First-principles data

Crystal; Symmetry; Case; Method; Remark; Result
Ba2V3O9; P21; Br substituting for V (site 2 of 3), 1 in 6; r²SCAN-L; -; "net spin moment of the cell 2 μB; largest spin moment on one atom 0.965 μB"
monoclinic RbCuCl3; C2/c, #15; neutral chlorine vacancy defect (site 2 of 3), supercell size: 40 atoms, reference: pure elements; HSE06; doubtful: it includes the strain energy of another functional's geometry; formation energy 1.6 eV
rhombohedral Ir2Co5; R-3m, #166; -; GGA-PBEsol; -; volume 12 Å³ per atom
FeCuTi4Si4; Cm; -; GGA-PBEsol; -; "density of states within about 0.4 eV of the Fermi level 0.677 states/eV per atom; energy of mixing from FeTi2Si2 and CuTi2Si2 in the C2/m structure 23.44 meV/atom"
tetragonal Sc4AuGa3; P4/mmm, #123; -; r²SCAN; -; density of states within about 0.4 eV of the Fermi level 0.604 states/eV per atom
SnHgS2; P-3m1; (10-10) surface, 12.6 Å film; HSEsol; -; calculated smallest direct gap 1.034 eV
monoclinic SrCrF5; C2/c, #15; neutral interstitial fluorine, supercell size: 28 atoms, reference: pure elements; r²SCAN; -; formation energy -0.8 eV
orthorhombic Gd3InO6; Cmc21, #36; tin substituting for indium, 1 out of 4; GGA-PBEsol; -; "lattice constant a 8.987 Å; lattice constant b 11.22 Å; lattice constant c 5.607 Å; mean distance from the doped site to its 4 nearest neighbours 2.083 Å; change in volume per atom 0.136 %"
AgCuSb; P4/nmm; (001) surface, 12.6 Å film; GGA-PBEsol; -; surface energy 0.6 J/m²
trigonal In2Ga2P3As; P3m1, #156; (11-20) facet, slab thickness = 10.1 Å; LDA; doubtful: it includes the strain energy of another functional's geometry; surface energy 0.6 J/m²
orthorhombic UMnO4; Imma, #74; -; HSE06; doubtful; calculated widest gap near the Fermi level 1.080 eV
tetragonal Sr2Ni4SnSb3; P-4m2, #115; neutral nickel vacancy defect (site 2 of 3), cell size N_atoms = 30; HSE06; -; density of states within about 0.4 eV of the Fermi level 0.432 states/eV per atom